First-principles data

4H-SiC, point defect Fe_i, 4H polytype, charge +1, spin 3/2, about C3v symmetry, nucleus: C with 4 Si at 1.88 to 1.89 Å, 4.99 Å from the atom with the most spin, mean of 3 alike; PBEsol on HSE06 geometries; isotropic ¹³C hyperfine coupling a: 1.38 MHz; axial ¹³C hyperfine coupling b (A∥ = a + 2b): 0.35 MHz; net spin on the atom (in its Voronoi cell): 0.007 electrons